DFT results

formula & space group & system & observed & functional & remark & result \\
\hline
Pd6B & C2/c, No. 15 & neutral H in an interstitial position, in the boron-rich limit, using a cell of 42 atoms & - & r2SCAN meta-GGA & - & formation energy -0.1 eV \\
Hf2S3 & - & (010) film, about 11 Å thick & - & vdW-DF3-opt2 & - & density of states within about 0.2 eV of the Fermi level 0.422 states/eV per atom \\
CoTi2Se4 & C2/m, No. 12 & - & - & r2SCAN meta-GGA & - & density of states within about 0.2 eV of the Fermi level 0.474 states/eV per atom; spin polarisation near the Fermi level -64.18 %; largest spin moment on one atom 1.928 μB \\
Tl2VF6 & Fm-3m, No. 225 & neutral Tl-on-vanadium antisite, calculated in a cell of 36 atoms & - & r²SCAN+rVV10 & - & spin polarisation near the Fermi level 99.92 %; net spin moment of the cell 2 μB; largest spin moment on one atom 0.587 μB \\
Ir3Co4 & I4/mmm, No. 139 & - & - & DFT (PBEsol) & doubtful: it relaxed to a cell whose proportions differ from the given one's by over 8% & volume 12 Å³ per atom \\
Hf2Zr3N4 & P-3m1, No. 164 & - & - & r²SCAN+SOC & - & calculated band gap 0.0 eV \\
Ca2CdBi2 & Cmc21 & - & - & HSE06 hybrid DFT & - & calculated widest gap near the Fermi level 0.522 eV; calculated gap between filled and empty levels 0.522 eV \\
4H-silver & P63/mmc, No. 194 & (11-20)-oriented surface, 5.7 Å slab & bulk Ag (Fm-3m): band gap = 0 eV (a metal, no gap) & SCC-DFTB (tight binding) & - & calculated band gap 0.0 eV \\
Y2Ni2Sn & Immm, No. 71 & (010)-oriented surface, 8.3 Å slab & - & DFT-LDA & - & density of states within about 0.2 eV of the Fermi level 0.843 states/eV per atom \\
SrMgRh2Ge2 & P4mm, No. 99 & substitutional As impurity at the Ge site (site 1 of 2), 1 out of 8 & - & r²SCAN+SOC & - & substitution energy -0.2 eV \\
Ti3Zn2Ga & C2/m, No. 12 & - & - & DFT-LDA & - & density of states within about 0.4 eV of the Fermi level 0.908 states/eV per atom \\
NiSbAs & Pmn21 & neutral Ni-on-As antisite, 24-atom cell & - & HSE06 hybrid DFT & - & density of states within about 0.4 eV of the Fermi level 0.325 states/eV per atom \\
LaY3Po4 & Pm-3m, No. 221 & substitutional Se impurity at the Po site (next to 2 La and 4 Y), 1 out of 16 & - & r2SCAN meta-GGA & - & lattice constant a 6.402 Å; mean distance from the doped site to its 6 nearest neighbours 2.844 Å; change in volume per atom -1.082 % \\
ZrTa2Pt2Se10 & P3m1, No. 156 & neutral Pt monovacancy (site 1 of 2), 45-atom cell, chemical potentials of the pure elements & - & PET-OMat-S (machine-learned potential) & doubtful: it includes the strain energy of another functional's geometry & formation energy 3.0 eV \\
manganese(II) nitride (Mn3N2) & I4/mmm, No. 139 & substitutional Bi impurity at the Mn site (5-fold site), 1 out of 24 & - & DFT (PBEsol) & - & lattice constant a 2.867 Å; lattice constant c 11.68 Å; mean distance from the doped site to its 5 nearest neighbours 2.527 Å; change in volume per atom 4.648 % \\
Pd8In2Bi & P4/mmm & neutral In interstitial, 33-atom cell & - & vdW-DF2 & - & density of states within about 0.4 eV of the Fermi level 0.364 states/eV per atom \\
Yb2GdIn3 & P-3m1, No. 164 & - & - & PET-OMat-S (machine-learned potential) & - & formation energy -0.5 eV per atom \\
Zr3Mn3Ge2Si & - & (10-10) film, about 11 Å thick (on the ordered crystal's own axes), with Pb for the outermost Ge & - & DFT (PBEsol) & - & work function 3.8 eV \\
In2TiF6 & C2/m, No. 12 & substitutional S impurity at the F site (site 1 of 2), 1 out of 18 & - & HSE06 hybrid DFT & doubtful: a hybrid seldom loses a moment, so this one has probably kept a false state from its start & calculated widest gap near the Fermi level 1.276 eV; calculated gap between filled and empty levels 0.000 eV; net spin moment of the cell 0.000 μB; largest spin moment on one atom 0.000 μB \\
GaAl2BP4 & P3m1, No. 156 & neutral Ga-on-P antisite (next to 1 B), calculated in a cell of 32 atoms & - & TASK & doubtful: the moment doesn't fit the electron count, so bands are partly filled on this k-mesh & net spin moment of the cell 0.625 μB; largest spin moment on one atom 0.118 μB \\
PdAg5Sn2 & P3m1, No. 156 & (11-20)-oriented surface, 6.1 Å slab & - & r2SCAN meta-GGA & - & surface energy 0.6 J/m² \\
PtSeTe & P-3m1 & Bi substituting for Te, 25% Bi & - & DFT-LDA & - & density of states within about 0.4 eV of the Fermi level 0.371 states/eV per atom \\
Ti5In2Sn & I4/mmm, No. 139 & - & - & DFT (PBEsol) & - & elastic constant C33 166.4 GPa; elastic constant C44 88.41 GPa; Poisson's ratio (Hill average) 0.283; longitudinal speed of sound in a polycrystal 5.350 km/s; transverse speed of sound in a polycrystal 2.944 km/s; elastic Debye temperature 373.2 K \\
In3Al6BC2 & C2/m, No. 12 & - & - & DFT-LDA & - & density of states within about 0.4 eV of the Fermi level 0.249 states/eV per atom \\
Cu2GeO3 & Cc, No. 9 & (010)-oriented surface, 10.6 Å slab & - & HSE06 hybrid DFT & - & electron affinity 4.8 eV \\
Ni5GeS2 & I4/mmm, No. 139 & - & - & rVV10 & without LO-TO splitting & highest zone-center phonon 342 cm⁻¹ \\
Pb6SnS3Se4 & P1, No. 1 & neutral Pb monovacancy (site 2 of 6), 28-atom cell, chemical potentials of the pure elements & - & r2SCAN meta-GGA & - & formation energy 1.4 eV \\
SrCuGe & P63/mmc, No. 194 & - & - & HSE06 hybrid DFT & doubtful: it includes the strain energy of another functional's geometry & formation energy -0.4 eV per atom \\
La2Sb & I4/mmm, No. 139 & (100)-oriented surface, 9.1 Å slab & - & DFT (PBEsol) & - & surface energy 0.9 J/m² \\
AuGa & Pnma, No. 62 & substitutional Zn impurity at the Ga site, 1 out of 16 & - & r2SCAN meta-GGA & - & lattice constant a 6.143 Å; lattice constant b 3.590 Å; lattice constant c 6.397 Å; mean distance from the doped site to its 8 nearest neighbours 2.734 Å; change in volume per atom -0.609 % \\
Ta5W3 & Im-3m, No. 229 & - & - & HSE06 hybrid DFT & doubtful & energy of mixing from W and Ta in the Im-3m structure -48.06 meV/atom \\
Mn2CoB2 & Cmmm, No. 65 & substitutional Al impurity at the Co site, 1 out of 6 & - & HSE06 hybrid DFT & - & substitution energy 0.0 eV \\